Formula & Space group & Case & Functional & Result \\
\hline
AlW2Si3(110) slab & P4mm, no. 99 & - & DFT (r2SCAN) & work function Φ 4.23 eV \\
AlBiTeO6 & P312, no. 149 & temperature: 300 & hybrid DFT (HSE06) & lattice thermal conductivity (LTC) along the highest-LTC direction, HSE06-BTE, 300 K 6.61 W/m-K; isotropic average of κl at room temperature in the absence of isotopic disorder (HSE06 Boltzmann transport calculation) 6.05 W/m-K; Γ_4ph/Γ_total of heat-carrying modes (300 K, BTE, HSE06) 8.7 %; phonon MFP at 50% of cumulative κL at room temperature from the HSE06 Boltzmann transport equation 15.8 nm; κL along a at room temperature (HSE06, BTE) 6.61 W/m-K; HSE06 phonon thermal conductivity in the b direction at room temperature from Boltzmann transport theory 6.61 W/m-K \\